clean Ru(0001), tricarbonyl(2,3-dimethylbutadiene)ruthenium adsorbed on a full inhibitor layer of aniline (bound by aniline → C6H6N* + ½ H2; 1.9 per nm²), lateral cell area: 1.57 nm² by optB88-vdW//r2SCAN+rVV10 (remark: not checked against measurements; it binds more strongly between the inhibitors) => molecular adsorption energy (negative if bound) -0.94 eV